Compound, System, Theory, Remark, Change in work function from the unmodified surface [eV]
"initially bare Ir(100), after adsorbing 6.8 H per nm²", 1.18 nm² cell, rev-vdW-DF2//r2SCAN+rVV10, r2SCAN+rVV10 missed its lab check on level shifts, -0.02